Computed values

Calculations on H_O in 3R-LaCuO2 (1 in every 16 substituted) with HSE (remark: doubtful) yield a net spin magnetic moment per cell of 0.250 Bohr magnetons and a highest spin magnetic moment among all atomic sites of 0.011 Bohr magnetons. Calculations on Pb_Ag in monoclinic Ag2Cr2O7 [C2/m, No. 12] (1 in every 6 substituted) with r²SCAN yield a net spin magnetic moment per cell of 1 Bohr magnetons and a highest spin magnetic moment among all atomic sites of 0.268 Bohr magnetons. With r²SCAN, we obtain for Si_Sb in tetragonal Ti3Sb [I4/mmm, No. 139] (1 in every 9 substituted) (remark: doubtful) a net spin magnetic moment per cell of 7.779 Bohr magnetons. With r2SCAN+D3(BJ)-ATM, we obtain for Hf_Nb in monoclinic Sr2NbN3 [C2/c, No. 15] (1 in every 4 substituted) a net spin magnetic moment per cell of 1 Bohr magnetons and a highest spin magnetic moment among all atomic sites of 0.507 Bohr magnetons.